Calculated properties

Compound, Symmetry, System, Functional, Result
orthorhombic Hf3N2O3, Cmc21, "C-on-N substitution (3-fold site), 1 out of 8", DFT (r2SCAN), net spin moment of the cell 1 μB; largest spin moment on one atom 0.488 μB
tetragonal Pt3Mg5, I4/mcm, -, PET-OMat-S (machine-learned potential), lowest optical phonon at the zone centre (negative if imaginary) 12.96 cm⁻¹